When ZnBeSiGeAs4 in P1 is calculated with r2SCAN, the calculated bandgap energy is 1.00 eV.

We ran r2SCAN on Sr3SiO in Pnma (-2.4% biaxial strain in the (001) plane) and found that its longest center-to-vertex distance in the Si coordination polyhedron is 3.534 angstrom and its out-of-plane strain normal to (001) is 1.538 %.

We ran PBEsol on L21 AlCu2Ti (+2.4% biaxial strain in the (111) plane, other dimensions held) and found that its D(E) averaged from about 0.2 eV below to about 0.2 eV above E_F is 0.448 states/eV per atom, its mean Fermi velocity ⟨v_F⟩ is 4.761 10⁵ m/s, its energy difference ΔE with respect to the unstrained lattice is 15.40 meV atom⁻¹ and its mean in-plane stress σ_∥ (positive = tensile) is 7.840 GPa.

When Zn2Cd4MgTe7 in Imm2 is calculated with r2SCAN, the cell length a is 4.523 angstrom, the length of lattice vector b is 4.527 angstrom, the c is 45.17 angstrom, the crystal density is 5.378 g/cc, the ⟨d_NN⟩ is 2.758 angstrom and the min. Zn–1NN distance is 2.681 angstrom.

We ran evGW0@r²SCAN on Sc2As2Se3Te3 in Pm (at 4 GPa) and found that its calculated bandgap energy is 0.46 eV.

We ran HSE06 on Cd3HgSe4 in R3m and found that its calculated direct band gap is 0.874 eV, its harmonic mean of the directional hole effective masses is 0.199 m0, its G_H is 16.56 GPa, its Young's modulus (Voigt–Reuss–Hill average) is 44.78 GPa, its C11 is 77.90 GPa and its C12 is 39.42 GPa.

When 2H-TaLiSe2 is calculated with PBEsol, the Debye temperature Θ_D from the average sound velocity is 322.0 K.

We ran GW (G0W0 from r²SCAN) on Mg2CdZnO4 in P3m1 (-1.2% biaxial strain in the (0001) plane) and found that its calculated bandgap energy is 2.28 eV.

We ran HSE06+D3 on In7GaTe3Se5 in P3m1 (at 3 GPa) and found that its (V − V_0)/V_0 is -9.779 %.

When Ca2TeSe2 in I4/mmm is calculated with PBEsol, the cell volume per atom is 26.5 Å³ per atom.

We ran PET-OMat-S (machine-learned potential) on HoInSe2 in R-3m and found that its lowest zone-centre optic mode frequency (negative when imaginary) is 41.88 cm⁻¹.

When FeLa2LiO6 in R-3 (+1.5% uniaxial strain along [0001], other dimensions held) is calculated with HSE06 (remark: not the ground state), the ⟨d_NN⟩ is 1.978 angstrom, the min. O–1NN distance is 1.836 angstrom and the longest center-to-vertex distance in the O coordination polyhedron is 2.050 angstrom.